First-principles data

| Compound | System | Functional | Remark | Sn 3d binding energy minus that of tin substituting for germanium in charge state 0 [eV] |
|---|---|---|---|---|
| germanium (Ge) | Sn–S defect pair (Sn_Ge–S_Ge), at the measured lattice, charge +2, atom: Sn with 3 Ge at 2.59 Å and 1 S at 2.65 Å, part of the defect | HSE06 ΔSCF on r2SCAN geometries | such values missed their lab check, which had only other elements; one k-point can split like atoms by about 0.3 eV | 1.10 |